First-principles data

compound & system & theory & remark & outward E$_{kin}$ of TiCl after escape (estimate for 10.74 eV recoil) [eV] & outward E$_{kin}$ of TiCl after escape (estimate for 11.19 eV recoil) [eV] \\
\hline
(100) surface of TiN, initially bare, where 2.8 N per nm² are each replaced by 3 Cl & recoil ejection of TiCl from the surface, TiCl with its bridging ligands kicked collectively along the outward normal, 1 Ti–N + 3 Ti–Cl + 1 Cl–Ti bonds to the surface, Ti depth 0.48 Å below the top atom, cell area 0.71 nm², 0 K & r²SCAN molecular dynamics & not checked against measurements & 0.70 & 1.53 \\